Computed values

AgIn3P2Te2 (space group P-4m2) by PBEsol → Hill-averaged shear modulus GH 19.82 GPa, Hill Young's modulus EH 53.01 GPa, elastic stiffness coefficient c11 84.93 GPa, elastic stiffness coefficient c12 31.81 GPa, elastic stiffness coefficient c13 45.39 GPa